Simulation summary

Q: What does rev-vdW-DF2//r²SCAN+rVV10 give for a full inhibitor layer of ethanol (bound by EtOH + OH* → C2H5O* + H2O) on amorphous MoO3 with 4.1 OH/nm² (model of the native oxide on Mo) (supercell area 1.46 nm², surface density 3.4 molecules per nm²) (remark: r2SCAN+rVV10 missed its lab check on layers' densities and losses; one patch of a glass that a learned potential made)?
A: The mean reaction energy per molecule is -0.13 eV and the reaction energy of putting back the most weakly held molecule is -0.07 eV.

Task: estimate the ωB97X-D3(BJ) result for an intermediate of the gas-phase ligand exchange TiCpCl3 + Al(CH3)3 → Ti(CH3)CpCl2 + Al(CH3)2Cl (singlet, both breaking and forming bonds present).
Answer: Al-Cl distance (bond that the reaction forms) 2.24 Å and Al-Cl Mayer bond order (bond that the reaction forms) 0.61